Computed values

When a free-standing (111) film of 5 cation layers cut from monoclinic (P21/c) HfO2 (with 4 H2O taken up on each face per 49 Å² cell) is calculated with r2SCAN+rVV10 (remark: not checked against measurements; sensitive to the arrangement of H), the magnitude of the difference between its faces' vacuum levels is 0.00 eV and the change in ionisation energy from the bare film (from the bulk band edge, mean of both faces) is -1.06 eV.

We ran LDA on r2SCAN+rVV10 geometries on a freestanding Hf0.5Zr0.5O2 membrane with (010) faces and 6 cation layers, derived from the monoclinic P21/c polymorph (interleaved Hf and Zr planes, top and bottom surfaces each with 1 HF adsorbed per 27 Å² cell) (remark: not checked against measurements; sensitive to the arrangement of H) and found that its magnitude of the difference between its faces' vacuum levels is 0.00 eV.

When a freestanding ZrO2 membrane with (100) faces and 6 cation layers, derived from the monoclinic P21/c polymorph (H2O adsorbed on both faces, 2 per 28 Å² on each) is calculated with LDA on r2SCAN+rVV10 geometries (remark: not checked against measurements; sensitive to the arrangement of H), the magnitude of the difference between its faces' vacuum levels is 0.00 eV.

We ran r2SCAN+rVV10 on an unsupported 6-cation-layer slab model of the (11-20) surface of α-Al2O3 (corundum, R-3c) (indexing cell 4.8 Å × 4.8 Å × 13.0 Å, O-to-NH substitution density of 2 per 36 Å² per side) (remark: not checked against measurements; sensitive to the arrangement of H) and found that its magnitude of the difference between its faces' vacuum levels is 0.00 eV and its change in ionisation energy from the bare film (from the bulk band edge, mean of both faces) is -2.19 eV.

We ran r2SCAN on r2SCAN+rVV10 geometries on an isolated slab of 6 cation layers cleaved from bulk rutile SnO2 (P42/mnm) along the (101) plane (HF adsorbed on both faces, 3 per 27 Å² on each) (remark: not checked against measurements; some molecules are loosely bound and turn easily; sensitive to the arrangement of H) and found that its magnitude of the difference between its faces' vacuum levels is 0.00 eV.

When an isolated slab of 4 cation layers cleaved from bulk rutile TiO2 (P42/mnm) along the (110) plane (2×1 slab model with a 38 Å² cross section, 1 NH3 added to each of its two faces) is calculated with r2SCAN+rVV10 (remark: not checked against measurements; sensitive to the arrangement of H), the magnitude of the difference between its faces' vacuum levels is 0.00 eV and the change in ionisation energy from the bare film (from the bulk band edge, mean of both faces) is -1.88 eV.

When a β-Ga2O3(-201) slab in vacuum (6 cation layers, bulk space group C2/m) (indices based on a 12.2 × 3.0 × 5.8 Å unit cell, 2×1 supercell, coverage of 6 H2O per 45 Å² on each side) is calculated with r2SCAN on r2SCAN+rVV10 geometries (remark: not checked against measurements; some molecules are loosely bound and turn easily; sensitive to the arrangement of H), the magnitude of the difference between its faces' vacuum levels is 0.01 eV.

We ran LDA on r2SCAN+rVV10 geometries on an isolated ZnO(11-20) slab of 10 cation planes built from the P6_3mc wurtzite phase (NH3 adsorbed on both faces, 1 per 29 Å² on each) (remark: not checked against measurements; sensitive to the arrangement of H) and found that its magnitude of the difference between its faces' vacuum levels is 0.00 eV.

When an isolated AlN(10-10) slab of 6 cation planes built from the P6_3mc wurtzite phase (2×1 slab model with a 31 Å² cross section, 1 H2O added to each of its two faces) is calculated with PBEsol on r2SCAN+rVV10 geometries (remark: not checked against measurements; sensitive to the arrangement of H), the magnitude of the difference between its faces' vacuum levels is 0.00 eV.